With TM, we obtain for a neutral vacancy on the Te sublattice (site 1 of 3) in ZrTaSeTe₃ in No. 156 (24-atom cell, chemical potentials of the pure elements) (remark: doubtful: it includes the strain energy of another functional's geometry) an E_form of 2.0 eV. With DFT-HSE06, we obtain for a neutral Cd vacancy (next to 6 Te) in Pb2CdSeTe2 in C2/m (36-atom cell, from the pure elements) (remark: doubtful: it includes the strain energy of another functional's geometry) an E_form of 2.0 eV.